## otherwise clean Si(001)-2×1 with one Ge atom in the nearest like top site not bonded to the site, reaction SiH2* → SiH* + H* (decomposition of an adsorbed fragment; the group's H moves to a surface Si atom that is two bonds from its site) bridging the two atoms of one dimer (Si and Si), lateral cell area of 2.36 nm²
RPBE//r²SCAN+rVV10 results
remark: r2SCAN+rVV10 missed its lab check on barriers; the path was followed in a higher electronic state
energy barrier: 1.04 eV
reverse barrier: 0.83 eV